Calculated properties

crystal  symmetry  system  functional  remark  result
Cs2PdS2(010)  Cmc21  12.5 Å film  HSE06  -  average distance from each atom to its closest neighbor 2.748 Å; z_max − z_min of the slab's atomic positions 10.84 Å; shortest interatomic contact 2.381 Å
InGa2Te2Se  Cm  -  r2SCAN+D3(BJ)  -  electron effective mass 0.22 m_0
Ti2WSeTe5  Cm  -  HSE12  -  calculated band gap 0.00 eV
pyrite-type SnN2(001)  -  10.2 Å film  HSE06  -  ionisation energy 4.50 eV
LaRhGe(11-20)  P63/mmc  4.2 Å film  HSEsol  -  near-Fermi-level density of states (DOS, window half-width ≈ 0.2 eV) 0.621 states/eV per atom
NiNbO4  C2/m  -  PBEsol  -  near-Fermi-level density of states (DOS, window half-width ≈ 0.4 eV) 0.393 states/eV per atom; Voigt–Reuss–Hill shear modulus 58.82 GPa; Young's modulus (Voigt–Reuss–Hill average) 158.6 GPa; polycrystalline Poisson's ratio ν (Hill average) 0.348; isotropic aggregate VP 7.080 km s⁻¹; transverse acoustic velocity vT in polycrystalline form 3.418 km s⁻¹
Rh2O3(II)-type Al2O3  -  vanadium at the aluminum position, 1 in 16  r2SCAN  doubtful: two programs disagree under PBEsol  maximum local spin moment 1.600 Bohr magnetons
NaCaP  F-43m  -  r2SCAN  doubtful  hole conductivity effective mass (directional harmonic mean) 3.264 m_0
In3Sn5  Pmmm  neutral tin-site vacancy (site 2 of 4), 32-atom cell  HSE06  -  near-Fermi-level density of states (DOS, window half-width ≈ 0.4 eV) 0.472 states/eV per atom
NiRhF6  P312  (11-20) surface, 9.5 Å film  HSE06  -  maximum local spin moment 1.882 Bohr magnetons
Ru2Co3Cu5  P-6m2  -  r2SCAN  doubtful: it includes the strain energy of another functional's geometry  ΔHf 0.14 eV per atom
TiCu4  I4/m  magnesium at the titanium position, 1 in 6  r2SCAN  -  energy of substitution 0.04 eV
CoIn2(010)  Fddd  9.4 Å film  HSEsol  -  near-Fermi-level density of states (DOS, window half-width ≈ 0.2 eV) 0.271 states/eV per atom; near-EF spin polarization 21.18 %; maximum local spin moment 1.706 Bohr magnetons
CoFe2Se4(010)  C2/m  8.7 Å film  PBEsol  -  near-Fermi-level density of states (DOS, window half-width ≈ 0.2 eV) 0.781 states/eV per atom; near-EF spin polarization -33.94 %; maximum local spin moment 1.674 Bohr magnetons
vysotskite (PdS)  P42/m  magnesium at the palladium position (site 2 of 3), 1 in 16  r2SCAN  -  energy of substitution -1.54 eV
Cs2ThIBr5  I4mm  -  PET-OMat-S (machine-learned potential)  -  maximum zone-centre vibrational frequency of the computational cell 180.6 cm^-1; ΔH_mix relative to Cs2ThI6 (Fm-3m) and Cs2ThBr6 (Fm-3m) 1.428 meV per atom
V4ZnGeC2  P-6m2  -  PET-OMAD-S (machine-learned potential)  -  lowest zone-center optical phonon frequency (negative if imaginary) 98.84 cm^-1
Y3Au2Ag3  P-62m  (10-10) surface, 19.1 Å film  PET-OMat-S (machine-learned potential)  -  surface energy σ 1.15 J/m2
AgCuCdSiSe4  I-4  bismuth at the cadmium position, 1 in 4  HSE06  doubtful  net magnetic moment of the simulation cell (spin only) 0.250 Bohr magnetons; maximum local spin moment 0.080 Bohr magnetons
NbSe2Cl2  P-1  tungsten at the niobium position, 1 in 6  MS0  -  net magnetic moment of the simulation cell (spin only) 0.999 Bohr magnetons; maximum local spin moment 0.197 Bohr magnetons
Tl2MnSiSe4(100)  I-42m  7.9 Å film  PBEsol+DMFT  not the ground state  largest lasting magnetic moment of any d shell in the paramagnetic regime 4.813 Bohr magnetons; largest instantaneous d-electron local moment 4.832 Bohr magnetons
Pt4Ni4Ge5Si3  Cm  neutral platinum-on-germanium antisite defect (site 1 of 4), 32-atom cell  r2SCAN  -  average nearest-neighbor outward relaxation at the defect site 0.128 Å; maximum host-atom displacement Δr_max 0.423 Å
NiSiO3  C2/c  -  BEEF-vdW  -  magnetic moment 0.40 μ_B/atom
OsRuFe2P4  Pm  -  r2SCAN  -  magnetic moment 0.04 μ_B/atom
Ti3MoRh2  P4/mmm  -  PBEsol  -  V/N 14.7 Å3/atom
Ca2ZnGa6(110)  C2/m  10.1 Å film  PBEsol  doubtful: the cells may differ in a second way, such as a distortion that only some of them made, so their differences needn't come from the stated change  workfunction 3.27 eV
Cd2HgZn3S6  Pm  neutral interstitial mercury, 24-atom cell, from the pure elements  r2SCAN+rVV10+SOC  doubtful: it includes the strain energy of another functional's geometry  formation energy E_f 2.67 eV
Ti8Al(001)  I4/mmm  7.9 Å film  HSE06  -  workfunction 3.78 eV
PdZnF6  R-3  (11-20) surface, 10.0 Å film  r2SCAN+D3(BJ)  -  electron affinity 7.70 eV
L10 NiFe  -  palladium at the iron position, 25% Pd  LDA  -  near-Fermi-level density of states (DOS, window half-width ≈ 0.4 eV) 0.882 states/eV per atom; near-EF spin polarization -52.19 %; net magnetic moment of the simulation cell (spin only) 11.06 Bohr magnetons; maximum local spin moment 2.766 Bohr magnetons
Ti3GaN(100)  P4/mbm  8.5 Å film  PBEsol  -  surface energy σ 2.35 J/m2
HgGa2S2Se2  C2  Au substituting for Hg, 1 in 5  r2SCAN  -  net magnetic moment of the simulation cell (spin only) 1 Bohr magnetons; maximum local spin moment 0.247 Bohr magnetons